DFT results

| Crystal | Space group | Method | one-shot GW band gap [eV] |
|---|---|---|---|
| KBiO2 | C2/c | G₀W₀@r2SCAN | 3.30 |